1. zirconium tungsten carbide (Zr₂W₂C₃) [R3m, no. 160], P atom occupying a C lattice site (site 2 of 3), substituted fraction x = 1/12: r2SCAN near-Fermi-level density of states (DOS, window half-width ≈ 0.4 eV) 0.395 states/eV per atom
2. K2PtCl6-type Rb₂WCl₆, neutral Cl vacancy, cell size N_atoms = 36: r2SCAN (remark: doubtful: the average over energy may be far from the value at the Fermi level itself, and can even change the other way) near-Fermi-level density of states (DOS, window half-width ≈ 0.4 eV) 0.837 states/eV per atom
3. Li2Mg3As2S [P4/mmm], neutral As vacancy, 32-atom cell: PBE near-Fermi-level density of states (DOS, window half-width ≈ 0.4 eV) 0.159 states/eV per atom
4. zirconium titanium carbide (ZrTi₂C₃) [P-3m1, no. 164]: LDA near-Fermi-level density of states (DOS, window half-width ≈ 0.4 eV) 0.167 states/eV per atom